DFT results

formula, space group, system, method, result
TiNbGeSi3(100) surface, C2, 6.3-Å-thick slab, DFT-PBEsol, density of states within about 0.2 eV of the Fermi energy 0.601 states/eV per atom
MgZnO2(110) surface, P4/mmm, 10.6-Å-thick slab, PBE+D3(BJ), valence band maximum below the vacuum level 4.5 eV